| crystal | symmetry | method | remark | energy of formation [eV per atom] |
|---|---|---|---|---|
| Cs2Rb2KCuAs2 | R-3m | MACE-MPA-0 (machine-learned potential) | - | -0.26 |
| NbIrCuAl5 | P3m1 | LDA | doubtful: it includes the strain energy of another functional's geometry | -0.37 |
| Au3Li7 | C2/m | PBEsol | - | -0.39 |
| Mg3ZnS4 | P-43m | r2SCAN | - | -1.48 |
| Pb5SSe4 | I4/m | PBEsol | - | -0.53 |
| BaFe2As4O14 | C2/c | r2SCAN | not the ground state; doubtful: it includes the strain energy of another functional's geometry | -1.65 |
| Cu3BiS4 | P-43m | TM | doubtful: it includes the strain energy of another functional's geometry | -0.16 |
| Zr3Ti3Pb2 | P-6m2 | MACE-MPA-0 (machine-learned potential) | - | -0.08 |